Simulation summary

| Crystal | Symmetry | System | Theory | Result | lab value |
|---|---|---|---|---|---|
| ZrNb2MoC4 | R-3m | - | WC | electronic DOS in a window of about ±0.2 eV centered on the Fermi energy 0.371 states/eV per atom | - |
| Cs<sub>2</sub>NaNbOCl<sub>5</sub> | I4mm, tetragonal | - | r2SCAN | mean atomic volume 26.9 Å³/atom | - |
| BeSe | P-3m1, trigonal | in the BeS lattice | HSE06+D3 | calculated min. direct gap 4.831 eV; m<sub>h</sub>* (harmonic average over directions) 0.414 m₀ | unstrained BeSe (zincblende, F-43m): smallest direct gap 5.5 eV (direct gap at zone centre) |
| MgYPd | Pnma, orthorhombic | - | PET-OMat-S (machine-learned potential) | mean atomic volume 21.9 Å³/atom | - |